[DFT-r2SCAN] Sr6PtTi5O18 [P-3]: volume = 12.0 A^3/atom
[r2SCAN+rVV10] AlTe [C2/m]: G = 13 GPa, E = 33 GPa
[PBEsol against the same mixture relaxed again] K2BeSiS4 [P2/c], compare: mixture: PBEsol energy relative to the mixture of competing phases = 11 meV atom⁻¹
[r2SCAN+rVV10] AlScTe [P4/nmm, no. 129]: volume = 22.5 A^3/atom